First-principles data

bare Si(111), with adatoms and rest atoms (2×2), one impact of a neutral 50 eV Ar atom, incident along the surface normal, on a trajectory passing 1.28 Å from the Si atom 1.3 Å below the top and 1.35 Å from the Si atom 1.8 Å below the top, substrate at 0 K, depth measured down from the topmost host atom, negative above it
functional: r2SCAN molecular dynamics
remark: one trajectory, not a mean
distance from the projectile to its nearest atom (at 23 fs): 1.66 Å
distance from the projectile to its nearest atom (at 28.8 fs): 1.73 Å
distance from the projectile to its nearest atom (at 58.7 fs): 1.77 Å
distance from the projectile to its nearest atom (at 202 fs): 3.10 Å
distance from the projectile to its nearest atom (at 328 fs): 2.85 Å
distance from the projectile to its nearest atom (at 496 fs): 3.07 Å

rearranged form of amorphous Si3N4 with NH2 and NH, one impact of a neutral 25 eV Ne atom, incident along the normal, aimed at a point 0.1 Å from the highest Si atom, on a line that passes 0.60 Å from H 0.7 Å above the top and 0.66 Å from N at the top, slab at 0 K, depths below the host's highest atom, negative above it
functional: r2SCAN molecular dynamics
remark: one trajectory, not a mean; a learned potential made the glass
distance from the projectile to its nearest atom (at 27.4 fs): 2.10 Å
distance from the projectile to its nearest atom (at 36.4 fs): 1.76 Å
distance from the projectile to its nearest atom (at 48.4 fs): 2.07 Å
distance from the projectile to its nearest atom (at 59.7 fs): 2.21 Å
distance from the projectile to its nearest atom (at 70.5 fs): 1.83 Å
distance from the projectile to its nearest atom (at 80.2 fs): 2.59 Å

clean monoclinic HfO<sub>2</sub>(-111) surface, one impact of a neutral 50 eV Ar atom, at 75° polar incidence onto a 0 K slab, trajectory passing 1.67 Å from Hf 0.9 Å below the top and 1.94 Å from O 0.4 Å below the top, depths measured from the host's highest atom, positive downward, negative above
functional: r2SCAN molecular dynamics
remark: one trajectory, not a mean
distance from the projectile to its nearest atom (at 0.8 fs): 3.78 Å
distance from the projectile to its nearest atom (at 5 fs): 3.71 Å
distance from the projectile to its nearest atom (at 9.2 fs): 3.43 Å
distance from the projectile to its nearest atom (at 13.4 fs): 3.10 Å
distance from the projectile to its nearest atom (at 17.6 fs): 2.88 Å
distance from the projectile to its nearest atom (at 21.7 fs): 2.81 Å

Si0.5Ge0.5(100)-(2×1), with one Cl on each dimer atom, one impact of a neutral 15 eV Ar atom, incident along the normal, aimed at a point 0.1 Å from the middle of the widest gap between the top atoms, on a line that passes 1.85 Å from Ge 1.2 Å below the top and 0.23 Å from Ge 2.5 Å below the top, slab at 0 K, depths below the host's highest atom, negative above it
functional: r2SCAN molecular dynamics
remark: one trajectory, not a mean
distance from the projectile to its nearest atom (at 48.1 fs): 2.72 Å
distance from the projectile to its nearest atom (at 56.2 fs): 2.38 Å
distance from the projectile to its nearest atom (at 71.6 fs): 1.87 Å
distance from the projectile to its nearest atom (at 101.1 fs): 2.70 Å
distance from the projectile to its nearest atom (at 155.1 fs): 2.95 Å
distance from the projectile to its nearest atom (at 191.1 fs): 3.18 Å

pristine Cu(111), one impact of a neutral 25 eV Ne atom, incidence ⊥ surface, two top-layer Cu atoms 0.71 and 1.90 Å off the incident axis, slab T = 0 K, depth from the top host atom (+ below, − above)
functional: r2SCAN molecular dynamics
remark: the pseudopotentials make the closest collision's repulsion too low; one trajectory, not a mean
distance from the projectile to its nearest atom (at 28.4 fs): 1.58 Å
distance from the projectile to its nearest atom (at 36.7 fs): 1.79 Å
distance from the projectile to its nearest atom (at 44.2 fs): 2.23 Å
distance from the projectile to its nearest atom (at 51.3 fs): 2.55 Å
distance from the projectile to its nearest atom (at 65 fs): 3.25 Å
distance from the projectile to its nearest atom (at 71.9 fs): 3.73 Å

initially bare TiN(100), after 2.8 exchanges per nm² of N for 3 Cl, one impact of a neutral 25 eV Ar atom, incident along the normal, aimed at a point 0.1 Å from the highest Ti atom, on a line that passes 0.10 Å from Ti at the top and 0.09 Å from N 1.9 Å below the top, slab at 0 K, depths below the host's highest atom, negative above it
functional: r2SCAN molecular dynamics
remark: one trajectory, not a mean
distance from the projectile to its nearest atom (at 48.5 fs): 2.81 Å
distance from the projectile to its nearest atom (at 64.8 fs): 3.43 Å
distance from the projectile to its nearest atom (at 81.5 fs): 3.91 Å
distance from the projectile to its nearest atom (at 98.2 fs): 4.17 Å
distance from the projectile to its nearest atom (at 115.1 fs): 4.27 Å
distance from the projectile to its nearest atom (at 131.9 fs): 4.45 Å